- m-ZrO2, silver atom occupying a zirconium lattice site, net spin moment: 0 μB for charge +1, 1 μB for charge 0: DFT-r2SCAN (remark: the same atoms are lower as another defect; the spin is unsure; one charge is never the lowest (negative U); from an extrapolated curve; such values missed their lab check) relaxation energy in charge state +1, from the equilibrium geometry of charge state 0 2.99 eV